First-principles data

## Kr (Pm-3n), at 6 GPa
HSE06+D3 results
V/N: 31.7 A^3/atom

## Rb3WO3F3 (R3)
CHGNet 0.3.0+D3(BJ) (machine-learned potential) results
elastic modulus C44: 12.94 GPa
ν_VRH: 0.346
longitudinal sound speed in the polycrystalline material: 3.155 km/s
transverse wave speed c_T in a polycrystalline solid: 1.530 km/s
θ_D from elastic constants: 190.8 K

## HfZrTiN3 (P63mc)
DFT-HSE06 results
remark: doubtful: it includes the strain energy of another functional's geometry
formation energy: -1.71 eV atom⁻¹

## cubic Mg2Si, +2% isotropic strain within the (111) plane
TM results
strain energy: 6.969 meV/atom
average in-plane normal stress (+ tensile, − compressive): 2.599 GPa

## Sn4S7Se (R3m), at 1.5 GPa
sX-LDA results
calculated lowest direct band-gap energy E_dir: 1.384 eV

## Sc5Ni3 (P4/mmm)
PET-OMat-S (machine-learned potential) results
V/N: 18.4 A^3/atom

## RhCuAl6 (Fm-3m)
HSE03 results
calculated VBM–CBM gap: 0.00 eV

## CrF6 (R-3), at 4 GPa
r2SCAN+rVV10 results
remark: doubtful
V/N: 10.5 A^3/atom

## Mo6AlSi (Pm-3)
DFT-PBEsol results
V/N: 14.6 A^3/atom

## Pb3Hf2ZrO9 (P3m1)
MACE-MPA-0 (machine-learned potential) results
B_0: 130 GPa

## ScMoN3 (Pmc21)
DFT-PBEsol results
V/N: 11.6 A^3/atom

## LaAlSeS (Pm)
DFT-PBEsol results
V/N: 22.9 A^3/atom

## ScHfMo4 (F-43m)
DFT-HSE06 results
ν_VRH: 0.342
longitudinal sound speed in the polycrystalline material: 5.498 km/s
transverse wave speed c_T in a polycrystalline solid: 2.697 km/s
θ_D from elastic constants: 345.2 K

## Cd2Zn5Te7 (R3m)
PET-MAD-S 1.6 (machine-learned potential) results
remark: without LO-TO splitting
highest Γ-point phonon frequency: 201 1/cm

## InAl3PAs3 (Pmm2), -2% uniaxial strain along [010]
DFT-r2SCAN results
calculated lowest direct band-gap energy E_dir: 1.575 eV

## V4Co4SiGe3 (P-43m), at 8 GPa
revM11 results
calculated VBM–CBM gap: 5.88 eV